First-principles data

According to r2SCAN, interstitial F at the Σ5 (210)[001] symmetric tilt grain boundary in fluorite NiSi2 (one solute atom per 1.30 nm²) (remark: not checked against measurements) has a segregation energy from an interstitial site in bulk NiSi2 (negative if bound) (most stable site) of -2.13 eV.